Relaxed structures from a DFT study of the etch step *GaCl + HF(g) → *GaCl-F + H (on 1 N) (HF splitting its H-F bond) on GaN(0001), with three Cl for every four top Ga atoms

They can include metastable forms and reference structures, such as a clean host or a free molecule. Learned potentials proposed many of the starting structures, and made any amorphous part.

A slab (Cl9FGa48H10N48), relaxed in r2SCAN+rVV10 with the first 57 atoms held:
116
Lattice="11.0056 0 0 -5.5028 9.5311 0 0 0 27.5" pbc="T T F"
H 1.829 0.009 6
H -0.906 1.589 6
H 1.829 3.167 6
H 7.332 3.187 6
H 4.597 4.766 6
H 7.332 6.345 6
H 1.829 6.364 6
H -0.906 7.943 6
H 1.829 9.522 6
N 7.339 0.003 7.02
N 4.586 1.589 6.954
N 10.085 1.589 7.02
N 1.836 3.18 7.02
N 7.339 3.174 7.02
N -0.917 4.766 6.954
N 4.582 4.766 7.02
N -3.667 6.357 7.02
N 1.836 6.351 7.02
N -0.921 7.943 7.02
N 4.586 7.943 6.954
N -3.667 9.528 7.02
Ga 3.708 0.068 7.603
Ga 0.917 1.589 7.639
Ga 6.341 1.589 7.603
Ga 3.708 3.109 7.603
Ga -1.795 3.245 7.603
Ga 0.838 4.766 7.603
Ga 6.42 4.766 7.639
Ga -1.795 6.286 7.603
Ga 3.708 6.422 7.603
Ga 0.917 7.943 7.639
Ga 6.341 7.943 7.603
Ga 3.708 9.463 7.603
N 3.668 0 9.56
N 9.171 0 9.56
N 0.917 1.589 9.56
N 6.42 1.589 9.56
N -1.834 3.177 9.56
N 3.668 3.177 9.56
N 0.917 4.766 9.56
N 6.42 4.766 9.56
N -1.834 6.354 9.56
N 3.668 6.354 9.56
N -4.586 7.943 9.56
N 0.917 7.943 9.56
Ga 1.834 0 10.198
Ga 7.337 0 10.198
Ga -0.917 1.589 10.198
Ga 4.586 1.589 10.198
Ga 1.834 3.177 10.198
Ga 7.337 3.177 10.198
Ga -0.917 4.766 10.198
Ga 4.586 4.766 10.198
Ga -3.669 6.354 10.198
Ga 1.834 6.354 10.198
Ga -0.917 7.943 10.198
Ga 4.586 7.943 10.198
N 4.587 1.603 12.131
N 7.336 3.181 12.127
N 4.593 4.766 12.144
N 1.845 6.332 12.13
N 4.598 7.944 12.141
N -0.924 7.954 12.143
N 1.833 9.516 12.114
N 1.829 0.007 12.156
N 10.081 1.594 12.152
N 1.817 3.153 12.152
N -0.919 4.789 12.151
N -3.661 6.347 12.156
Ga 6.43 1.582 12.743
Ga 0.924 7.923 12.737
Ga 3.671 0.026 12.787
Ga 0.895 1.574 12.841
Ga -1.843 3.201 12.782
Ga 3.656 3.182 12.779
Ga 0.914 4.751 12.796
Ga 6.428 4.756 12.806
Ga -1.832 6.375 12.832
Ga 3.68 6.36 12.783
Ga -4.575 7.937 12.812
Ga 3.659 9.522 12.771
N 3.686 0.074 14.733
N 6.443 1.554 14.66
N -1.864 3.233 14.713
N 3.641 3.191 14.722
N 0.917 4.743 14.74
N 3.689 6.359 14.733
N 0.942 7.894 14.65
N 3.624 9.506 14.707
N 0.847 1.557 14.831
N 6.432 4.734 14.758
N -1.815 6.424 14.816
N -4.569 7.931 14.752
Ga 4.595 4.755 15.323
Ga 1.841 6.331 15.322
Ga -0.867 8.036 15.35
Ga 1.786 9.501 15.336
Ga 9.972 1.595 15.356
Ga 4.634 1.652 15.363
Ga 7.313 3.113 15.424
Ga 1.811 3.158 15.434
Ga -0.917 4.788 15.423
Ga 4.6 7.96 15.392
Ga -3.656 9.513 15.447
Ga 7.336 6.349 15.461
Cl 8.63 1.711 17.219
Cl 5.528 2.717 17.214
F 4.306 5.177 17.207
Cl 0.205 9.031 17.196
H 3.415 5.648 17.449
Cl 4.609 8.323 17.52
Cl -3.129 9.216 17.522
Cl 2.032 2.988 17.567
Cl -0.871 4.708 17.565
Cl 7.146 5.932 17.562
Cl 1.918 6.398 17.551

A slab (Cl9FGa48H10N48), relaxed in r2SCAN+rVV10 with the first 57 atoms held:
116
Lattice="11.0056 0 0 -5.5028 9.5311 0 0 0 27.5" pbc="T T F"
H 1.829 0.009 6
H -0.906 1.589 6
H 1.829 3.167 6
H 7.332 3.187 6
H 4.597 4.766 6
H 7.332 6.345 6
H 1.829 6.364 6
H -0.906 7.943 6
H 1.829 9.522 6
N 7.339 0.003 7.02
N 4.586 1.589 6.954
N 10.085 1.589 7.02
N 1.836 3.18 7.02
N 7.339 3.174 7.02
N -0.917 4.766 6.954
N 4.582 4.766 7.02
N -3.667 6.357 7.02
N 1.836 6.351 7.02
N -0.921 7.943 7.02
N 4.586 7.943 6.954
N -3.667 9.528 7.02
Ga 3.708 0.068 7.603
Ga 0.917 1.589 7.639
Ga 6.341 1.589 7.603
Ga 3.708 3.109 7.603
Ga -1.795 3.245 7.603
Ga 0.838 4.766 7.603
Ga 6.42 4.766 7.639
Ga -1.795 6.286 7.603
Ga 3.708 6.422 7.603
Ga 0.917 7.943 7.639
Ga 6.341 7.943 7.603
Ga 3.708 9.463 7.603
N 3.668 0 9.56
N 9.171 0 9.56
N 0.917 1.589 9.56
N 6.42 1.589 9.56
N -1.834 3.177 9.56
N 3.668 3.177 9.56
N 0.917 4.766 9.56
N 6.42 4.766 9.56
N -1.834 6.354 9.56
N 3.668 6.354 9.56
N -4.586 7.943 9.56
N 0.917 7.943 9.56
Ga 1.834 0 10.198
Ga 7.337 0 10.198
Ga -0.917 1.589 10.198
Ga 4.586 1.589 10.198
Ga 1.834 3.177 10.198
Ga 7.337 3.177 10.198
Ga -0.917 4.766 10.198
Ga 4.586 4.766 10.198
Ga -3.669 6.354 10.198
Ga 1.834 6.354 10.198
Ga -0.917 7.943 10.198
Ga 4.586 7.943 10.198
N 1.823 0.009 12.149
N 7.338 0.016 12.137
N -0.911 1.592 12.136
N 1.835 3.207 12.138
N 7.342 3.175 12.147
N 4.608 4.74 12.128
N -3.66 6.363 12.143
N 1.818 6.368 12.13
N 4.583 7.938 12.116
N 4.574 1.559 12.151
N -0.921 4.751 12.164
N -0.914 7.938 12.157
Ga 3.667 6.337 12.701
Ga 0.922 1.622 12.778
Ga 6.407 1.596 12.802
Ga 3.668 3.153 12.774
Ga 9.169 3.158 12.826
Ga 0.912 4.791 12.821
Ga 6.447 4.771 12.784
Ga -1.825 6.345 12.819
Ga 6.403 7.944 12.779
Ga 0.926 7.967 12.799
Ga -1.854 9.506 12.826
Ga 3.677 9.529 12.76
N 3.677 6.301 14.604
N 6.384 1.607 14.748
N 0.93 1.674 14.704
N 3.678 3.147 14.717
N 6.454 4.78 14.732
N 6.357 7.942 14.726
N 0.95 8.003 14.742
N 3.692 9.507 14.687
N 9.162 3.119 14.797
N 0.921 4.841 14.786
N -1.829 6.333 14.767
N -1.903 9.475 14.805
Ga 4.593 4.745 15.195
Ga 4.51 7.891 15.331
Ga 1.729 0.023 15.361
Ga 7.37 0.059 15.389
Ga 10.114 1.523 15.411
Ga 4.551 1.551 15.425
Ga 1.853 3.238 15.419
Ga 7.321 3.171 15.429
Ga -3.664 6.389 15.401
Ga 1.885 6.425 15.375
Ga -0.894 7.913 15.445
Ga -0.92 4.747 15.461
F 4.693 4.891 17.087
Cl 0.342 0.378 17.227
Cl 3.12 7.25 17.217
Cl 8.056 0.781 17.363
H 5.589 4.364 17.431
Cl 2.073 3.564 17.533
Cl -3.745 6.858 17.516
Cl -0.32 7.544 17.502
Cl 4.425 1.288 17.556
Cl 6.91 3.547 17.636
Cl -1.023 4.271 17.56

A slab (Cl9FGa48H10N48), relaxed in r2SCAN+rVV10 with the first 57 atoms held:
116
Lattice="11.0056 0 0 -5.5028 9.5311 0 0 0 27.5" pbc="T T F"
H 1.829 0.009 6
H -0.906 1.589 6
H 1.829 3.167 6
H 7.332 3.187 6
H 4.597 4.766 6
H 7.332 6.345 6
H 1.829 6.364 6
H -0.906 7.943 6
H 1.829 9.522 6
N 7.339 0.003 7.02
N 4.586 1.589 6.954
N 10.085 1.589 7.02
N 1.836 3.18 7.02
N 7.339 3.174 7.02
N -0.917 4.766 6.954
N 4.582 4.766 7.02
N -3.667 6.357 7.02
N 1.836 6.351 7.02
N -0.921 7.943 7.02
N 4.586 7.943 6.954
N -3.667 9.528 7.02
Ga 3.708 0.068 7.603
Ga 0.917 1.589 7.639
Ga 6.341 1.589 7.603
Ga 3.708 3.109 7.603
Ga -1.795 3.245 7.603
Ga 0.838 4.766 7.603
Ga 6.42 4.766 7.639
Ga -1.795 6.286 7.603
Ga 3.708 6.422 7.603
Ga 0.917 7.943 7.639
Ga 6.341 7.943 7.603
Ga 3.708 9.463 7.603
N 3.668 0 9.56
N 9.171 0 9.56
N 0.917 1.589 9.56
N 6.42 1.589 9.56
N -1.834 3.177 9.56
N 3.668 3.177 9.56
N 0.917 4.766 9.56
N 6.42 4.766 9.56
N -1.834 6.354 9.56
N 3.668 6.354 9.56
N -4.586 7.943 9.56
N 0.917 7.943 9.56
Ga 1.834 0 10.198
Ga 7.337 0 10.198
Ga -0.917 1.589 10.198
Ga 4.586 1.589 10.198
Ga 1.834 3.177 10.198
Ga 7.337 3.177 10.198
Ga -0.917 4.766 10.198
Ga 4.586 4.766 10.198
Ga -3.669 6.354 10.198
Ga 1.834 6.354 10.198
Ga -0.917 7.943 10.198
Ga 4.586 7.943 10.198
N 1.844 0.001 12.144
N 7.311 0.017 12.129
N 4.576 1.579 12.144
N 10.085 1.58 12.144
N 1.828 3.185 12.145
N 7.364 3.198 12.147
N 4.591 4.732 12.148
N -0.904 4.762 12.144
N 1.862 6.368 12.129
N 7.305 6.366 12.147
N -0.919 7.911 12.128
N 4.582 7.956 12.144
Ga 9.136 0 12.78
Ga 0.917 1.589 12.778
Ga 6.411 1.626 12.774
Ga 3.654 3.15 12.819
Ga -1.803 3.178 12.818
Ga 0.935 4.796 12.78
Ga 6.42 4.765 12.815
Ga -1.862 6.327 12.773
Ga 3.706 6.344 12.774
Ga 0.917 7.943 12.755
Ga -4.602 7.969 12.818
Ga -1.817 9.501 12.78
N 9.062 0.013 14.726
N 0.917 1.588 14.704
N 6.393 1.676 14.703
N 0.982 4.854 14.726
N -1.897 6.287 14.702
N 3.758 6.334 14.704
N 0.917 7.943 14.682
N -1.79 9.431 14.725
N 3.628 3.105 14.79
N -1.751 3.179 14.788
N 6.42 4.765 14.766
N 6.378 8.013 14.789
Ga 7.222 0.041 15.339
Ga 1.927 6.433 15.339
Ga -0.895 7.823 15.339
Ga 1.871 0.045 15.39
Ga 4.568 1.5 15.447
Ga 10.109 1.535 15.392
Ga 1.777 3.186 15.392
Ga 7.385 3.205 15.403
Ga 4.587 4.711 15.402
Ga -0.833 4.796 15.444
Ga 7.288 6.38 15.4
Ga 4.518 8.003 15.445
Cl 6.001 0.348 17.259
Cl 10.46 0.303 17.29
Cl 2.764 0.958 17.291
Cl 0.544 3.498 17.293
Cl -0.554 6.61 17.259
Cl 2.804 7.329 17.261
Cl 7.834 3.249 17.531
Cl 4.403 4.3 17.533
Cl 7.028 6.751 17.532
H 6.375 4.872 19.185
F 6.41 4.804 20.108

A slab (Cl9FGa48H10N48), relaxed in r2SCAN+rVV10 with the first 57 atoms held:
116
Lattice="11.0056 0 0 -5.5028 9.5311 0 0 0 27.5" pbc="T T F"
H 1.829 0.009 6
H -0.906 1.589 6
H 1.829 3.167 6
H 7.332 3.187 6
H 4.597 4.766 6
H 7.332 6.345 6
H 1.829 6.364 6
H -0.906 7.943 6
H 1.829 9.522 6
N 7.339 0.003 7.02
N 4.586 1.589 6.954
N 10.085 1.589 7.02
N 1.836 3.18 7.02
N 7.339 3.174 7.02
N -0.917 4.766 6.954
N 4.582 4.766 7.02
N -3.667 6.357 7.02
N 1.836 6.351 7.02
N -0.921 7.943 7.02
N 4.586 7.943 6.954
N -3.667 9.528 7.02
Ga 3.708 0.068 7.603
Ga 0.917 1.589 7.639
Ga 6.341 1.589 7.603
Ga 3.708 3.109 7.603
Ga -1.795 3.245 7.603
Ga 0.838 4.766 7.603
Ga 6.42 4.766 7.639
Ga -1.795 6.286 7.603
Ga 3.708 6.422 7.603
Ga 0.917 7.943 7.639
Ga 6.341 7.943 7.603
Ga 3.708 9.463 7.603
N 3.668 0 9.56
N 9.171 0 9.56
N 0.917 1.589 9.56
N 6.42 1.589 9.56
N -1.834 3.177 9.56
N 3.668 3.177 9.56
N 0.917 4.766 9.56
N 6.42 4.766 9.56
N -1.834 6.354 9.56
N 3.668 6.354 9.56
N -4.586 7.943 9.56
N 0.917 7.943 9.56
Ga 1.834 0 10.198
Ga 7.337 0 10.198
Ga -0.917 1.589 10.198
Ga 4.586 1.589 10.198
Ga 1.834 3.177 10.198
Ga 7.337 3.177 10.198
Ga -0.917 4.766 10.198
Ga 4.586 4.766 10.198
Ga -3.669 6.354 10.198
Ga 1.834 6.354 10.198
Ga -0.917 7.943 10.198
Ga 4.586 7.943 10.198
N 1.843 0.003 12.146
N 4.58 1.62 12.131
N 10.088 1.575 12.142
N 1.802 3.161 12.149
N 7.365 3.167 12.128
N -0.915 4.799 12.149
N 4.602 4.769 12.141
N 1.86 6.336 12.147
N 7.331 6.342 12.144
N -0.926 7.952 12.142
N 4.58 7.951 12.145
N 1.808 9.51 12.127
Ga 6.419 1.588 12.747
Ga 3.685 0.031 12.781
Ga 0.901 1.562 12.826
Ga -1.797 3.188 12.774
Ga 3.641 3.204 12.775
Ga 6.438 4.736 12.786
Ga 0.916 4.766 12.81
Ga -1.849 6.381 12.819
Ga 3.699 6.353 12.817
Ga 0.908 7.905 12.777
Ga 6.419 7.942 12.773
Ga 3.633 9.53 12.779
N 3.711 0.099 14.727
N 6.42 1.588 14.676
N -1.745 3.195 14.702
N 3.607 3.247 14.705
N 6.485 4.677 14.73
N 0.889 7.855 14.702
N 6.419 7.942 14.701
N 3.559 9.518 14.724
N 0.874 1.52 14.799
N 0.916 4.765 14.763
N -1.875 6.429 14.79
N 3.751 6.351 14.784
Ga 4.609 1.707 15.336
Ga 7.43 3.097 15.333
Ga 1.719 9.49 15.334
Ga 1.787 3.155 15.394
Ga -0.918 4.821 15.405
Ga 1.881 6.326 15.401
Ga 7.279 6.346 15.395
Ga -0.932 8.031 15.449
Ga 4.604 7.993 15.389
Ga -3.633 9.483 15.391
Ga 10.014 1.527 15.45
Ga 4.672 4.74 15.455
Cl 8.304 2.185 17.255
Cl 4.949 2.908 17.259
Cl 6.019 6.031 17.287
Cl -2.755 8.569 17.295
Cl 0.485 9.172 17.253
Cl 4.952 9.227 17.289
Cl 1.517 2.777 17.54
Cl -1.107 5.217 17.531
Cl 2.334 6.287 17.524
H 2.765 3.885 19.081
F 3.352 4.167 19.744
